First-principles data

PBE0-D3(BJ)/SMD//B3LYP-D4 run on oxidative attack of H2O2 on the Si–Ge bond of the SiH2(GeH3)–GeH3 cluster model of SiGe in water, concerted oxidation with 4 additional explicit waters, etchant concentration 1 mol L⁻¹ (remark: this method missed its lab check) finished: G(reactant complex) − G(separated reactants) at 25 °C = 24.1 kJ mol⁻¹, G_TS − G_reactants (separated reactants) for forming Si-O and Ge-O, breaking Si-Ge and O-O and transferring 4 H, at 25 °C = 112.8 kJ mol⁻¹, free energy of the product complex with respect to the isolated reactants at 25 °C = -382.3 kJ mol⁻¹
DFT-PBEsol run on Rh_5/NH-TiN(111) (full NH layer on the next N sites), most stable configuration found, no reaction with the surface (remark: the same calculation in r2SCAN+rVV10 missed its lab check; a much lower form counts as reacted only by a slightly stretched bond; rests on an intact structure that is metastable against reacting with the surface; an idealized termination) finished: detachment energy of one atom to an isolated adatom = 1.09 eV
DFT-PBEsol run on BaSnO3 (barium stannate) [Pm-3m], cubic perovskite, uniaxial tensile stress along [111], all other stress components zero (remark: past the first instability in r2SCAN) finished: true stress in tension at 12.5% strain = 22.5 GPa, true stress in tension at 15% strain = 25.6 GPa, true stress in tension at 17.5% strain = 28.2 GPa, true stress in tension at 20% strain = 30.3 GPa, true stress in tension at 22.5% strain = 31.6 GPa, true stress in tension at 25% strain = 32.7 GPa
r2SCAN on r2SCAN+rVV10 geometries run on glassy Al2SiO5, reaction Si-O + H2 → Si-H + H-O of one molecule with one Si-O bond, single site picked for low TS energy, d(Si–O) = 1.57 Å, attacked Si coordination 4 O, leaving O coordination 1 Si + 1 Al, ∠Si–O–Al = 147° (remark: the same calculation in r2SCAN+rVV10 missed its lab check on reaction energies; a learned potential made the glass; the search is unsure in glasses with a metal; the attacked bond doesn't fully break) finished: E(product) − E(empty glass) − E(free molecule) = 1.00 eV
DFT (r2SCAN) run on tetragonal strontium titanate [I4/mcm], platinum dopant on a titanium site, M_tot = 1 μ_B at q = +1, M_tot = 0 μ_B at q = 0 (remark: depends on the cell's size; may include a distortion of the host itself; such values missed their lab check) finished: 1D effective phonon energy ħΩ, charge +1, +1/0 CCD = 37 meV, reorganization energy in charge state 0, from the optimized geometry of charge state +1 = 0.70 eV, Huang–Rhys factor on the q = 0 potential energy surface, starting from the q = +1 structure = 13, 1D effective phonon energy ħΩ, charge 0, +1/0 CCD = 41 meV, 0 K emission peak width (FWHM) for capture of a CBM electron by the +1 charge state = 0.49 eV
LAK on r2SCAN+rVV10 geometries run on Tc-doped 2H-MoS2 (P63/mmc) with 4.17% of Mo sites substituted (7.7×10²⁰ cm⁻³), 3D bulk layered phase, charge-neutral ordered dopants, undoped r2SCAN+rVV10 cell, mm2 dopant site, no spin-orbit (remark: not checked against measurements; another form is close in energy, and other methods may prefer it) finished: K electron valley energy relative to the conduction band bottom in the undoped host = 0.040 eV
ωB97M-V//ωB97X-D3(BJ) run on splitting of Cr(CO)4(N2)⁺ in vacuum into neutral Cr(CO)3(N2) and the CO cation (remark: not checked against measurements; far from the other functionals; the double hybrid and the other functionals disagree; a ground state's spin is unsure) finished: dissociation energy at 0 K = 8.79 eV
r2SCAN+rVV10 on rev-vdW-DF2 geometries run on bare Ni(111), ordered monolayer of the sulfonic acid C8H18O3S (R-SO3H → RSO3* + ½ H2, R = octyl), 3.21 molecules per nm², 1 per cell (remark: this kind of calculation missed its lab check; such changes were mostly too negative) finished: coating-induced work function change = 0.22 eV
rev-vdW-DF2 run on TS geometry for migration of atomic hydrogen into the TiSi(210) surface terminated by both Si and Ti, axes b < c < a, 1.0 H atoms/nm², between its most stable site on the surface and that up to 2.15 Å deep finished: height of H relative to the top atomic plane of the clean surface = -0.59 Å, nearest-neighbor H–Si distance = 1.68 Å, nearest-neighbor H–Ti distance = 1.79 Å, H Bader charge = -0.72 e
B3LYP-D4/C-PCM with no outer waters run on Rh(C6H5N3)(OH)(H2O)4²⁺ (aq), octahedral, singlet, ligand bound by 1 ring N, protonated at ring N; ligand, in any protonation state: benzotriazole finished: length of the O–H bond to the most positive H atom = 0.975 Å, ZPE = 595.8 kJ mol⁻¹, CN(Rh) = 6
HSE06 ΔSCF run on a-ZrO2-coated a-Al2O3, Zr atom (bonded to 6 O at 2.02 to 2.24 Å; 2.1 Å from the defect's centre; 0.8 Å into the amorphous ZrO2 from the interface) at an O vacancy (charge +2; 1.9 Å into the amorphous ZrO2 from the interface) in a stack (remark: atoms' shifts narrowly missed their lab check; one small model of the interface; includes a wider rearrangement of the stack; atoms move off their sites; the defect has rebonded away from its first site) finished: Zr 3d binding energy shift relative to the average inside the defect-free amorphous ZrO2 = 0.70 eV
hybrid DFT (HSE06) run on A-type lanthanum oxide, hydrogen–nitrogen complex (H_i–N_O), charge -1, spin 1/2, on the O site with 6 La at a mean 2.73 Å, about C3v symmetry, nucleus: La with 6 O at 2.36 to 2.78 Å, 1 H at 2.38 Å and 1 N at 2.83 Å, 2.38 Å from the atom with the most spin, mean of 3 alike (remark: hardly checked against measurements for such a metal; this charge is never the stable one; the orbital term is left out, and may be large; the isotropic part lacks core polarization) finished: principal ¹³⁹La hyperfine coupling of smallest magnitude = -7.50 MHz, intermediate-magnitude principal value of the ¹³⁹La hyperfine tensor = -21.4 MHz, principal ¹³⁹La hyperfine coupling of largest magnitude = -23.2 MHz
optB88-vdW//rev-vdW-DF2 run on reaction Mo(cyclo[CCHCHCHCH])(Cp)* → Mo(Cp)* + cyclo[CCHCHCHCH]* on Si-terminated Mo5Si3(110) (remark: this method puts whole depositions too far uphill) finished: reaction energy for separately adsorbed reactants and products = -0.01 eV
G0W0@ωB97X-D3(BJ)//ωB97X-D3(BJ) run on gaseous Ru(PhEt)(C4H6), name: (butadiene)(ethylbenzene)ruthenium (remark: not checked against measurements) finished: binding energy of occupied level 13, counted from the highest, with levels of like energy grouped = 15.0 eV, binding energy of occupied level 14, counted from the highest, with levels of like energy grouped = 15.3 eV, binding energy of occupied level 15, counted from the highest, with levels of like energy grouped = 15.8 eV, binding energy of occupied level 16, counted from the highest, with levels of like energy grouped = 16.1 eV, binding energy of occupied level 17, counted from the highest, with levels of like energy grouped = 17.0 eV, binding energy of occupied level 18, counted from the highest, with levels of like energy grouped = 17.5 eV
HSE06 on r2SCAN geometries run on amorphous ternary oxide containing indium and gallium in a mole ratio of 1 to 5, Ga atom (bonded to 5 O; 3.00 Å from the defect) at interstitial H (charge -1; as a hydroxyl; nearest metals Ga at 2.5 Å, Ga at 2.5 Å, Ga at 2.6 Å, Ga at 2.6 Å and Ga at 3.0 Å) (remark: such values missed their lab check; a learned potential made the glass; metals trap two of the electrons, and in HSE06 such forms are almost never as stable as charge +1) finished: nuclear quadrupole coupling constant C_Q of ⁷¹Ga = 14.4 MHz
DFT (r2SCAN) run on monoclinic hafnium oxide, lanthanum–carbon complex (La_Hf–C_O), O site with 3 Hf ligands, mean bond length 2.08 Å, net spin moment 0 μB when the charge is +3 and 1 μB when it is +2 (remark: it has rearranged away from the named sites; the host also self-traps holes; such values missed their lab check) finished: spectral width of the emission at T = 0 K (h⁺ capture, initial q = +2) = 0.60 eV